crystal & symmetry & system & theory & result \\
\hline
Co-Al compound Co7Al & Fm-3m & - & r²SCAN & density of states within about 0.4 eV of the Fermi level 0.722 states/eV per atom; spin polarisation near the Fermi level -59.21 %; largest spin moment on one atom 1.911 μB \\
Fe-Pt-Pd-Ni compound Fe3Pt4PdNi4 & Pm & neutral Pd-on-Fe antisite (PdFe) (next to 6 Ni, 2 Pd and 4 Pt), cell size N_atoms = 24 & PBEsol & density of states within about 0.4 eV of the Fermi level 0.943 states/eV per atom; spin polarisation near the Fermi level -39.83 %; net spin moment of the cell 23.99 μB; largest spin moment on one atom 3.088 μB \\